DFT results

According to HSE06, Be on Al's site next to Ge on Al's site in wurtzite AlN (P63mc) (charge -1, spin 1/2, about Cs symmetry, nucleus: Al with 4 N at 1.89 to 1.90 Å, 5.19 Å from the atom with the most spin, mean of 2 alike) (remark: this charge is never the stable one; rough, as it's sensitive to the k-mesh; the isotropic part lacks core polarization) has a smallest-magnitude principal value of the ²⁷Al hyperfine tensor of 19.7 MHz, an intermediate-magnitude principal value of the ²⁷Al hyperfine tensor of 19.8 MHz and an aluminum-27 A-tensor principal value with the largest magnitude of 21.2 MHz.
At the r²SCAN+rVV10 level, the reaction O-Y(C5H5)2* + H2O → O-Y(C5H5)(OH)* + CpH (co-reactant's ligand exchange; following O-H* + YCp3 → O-Y(C5H5)2* + CpH; the grafted Y is bonded to one O and one OH of the surface) on (101) face of α-cristobalite (SiO2) bearing 4.9 single silanols (≡Si–OH) per square nanometre (simulation cell of area 1.63 nm²) (remark: not checked against measurements; includes a rearrangement of the surface) shows an initial-state adsorption energy ΔE_ads (negative if energetically favourable) of -1.04 eV.
According to r²SCAN+rVV10, ferroelectric orthorhombic Hf0.5Zr0.5O2 (space group Pca21) with 3.12% of the anion sites occupied by N and 3.12% by F (zero pressure, one Hf16Zr16O60N2F2 SQS) has a mass density ρ of 8.236 g cm⁻³ and an ω_eff of the polar phonons of 312 cm-1.
At the RPBE level, transport of a substitutional S atom with an accompanying vacancy on the Ir sublattice along the Σ3 (111)[1-10] symmetric tilt grain boundary of CsCl-prototype IrAl (remark: not checked against measurements; a path might leave an antisite behind; a lower path may exist) shows a diffusion barrier along [1-10] of 1.85 eV, a diffusion barrier along [11-2] of 1.85 eV, a lowest-direction migration energy relative to bulk of -2.27 eV and a migration barrier in the easiest direction minus the bulk's, plus the segregation energy of -3.70 eV.
According to HSE06 on r²SCAN geometries, an O atom (neighbours Zn at 1.92 Å (which has 3 O), Zn at 1.94 Å (4 O), In at 2.13 Å (6 O); 3.17 Å from the defect) at interstitial H (charge -1; as H on metal; nearest metals Zn at 1.7 Å, Zn at 1.7 Å, Zn at 1.7 Å, Zn at 3.3 Å and Zn at 3.4 Å) in a-In-Zn-O (cation ratio In:Zn = 1:5) (remark: such values missed their lab check; a learned potential made the glass; usually not the lowest form at this charge) has a ¹⁷O quadrupole coupling constant (C_Q) of -2.00 MHz and an electric-field-gradient (EFG) asymmetry η of 0.76.
According to optB88-vdW//rev-vdW-DF2, CH2CCH on the mixed hafnium/nitrogen-terminated HfN (100) surface (remark: the same calculation in rev-vdW-DF2 missed its lab check) has an E_f (vs. CH4(g), H2(g)) of 3.07 eV.
According to r2SCAN, Bi-doped Σ7 (321)[-111] symmetric tilt grain boundary in fcc Cu (Cu substitutional site, 0.5 Å off the boundary plane, 1 solute/0.96 nm²) (remark: this method missed its lab check) has a segregation energy ΔE_seg from a bulk Cu substitutional site (negative if bound) of -0.95 eV.
According to r²SCAN+rVV10//rev-vdW-DF2, HCHO* → CH2* + O* on Ru(0001) already carrying 9.8 × 10¹⁴ CO/cm² (A = 1.02 nm²) (remark: the same calculation in rev-vdW-DF2 missed its lab check on clean surfaces' barriers; any barrier to entering the layer is left out) has a TS energy vs. gas-phase reactant of -0.28 eV.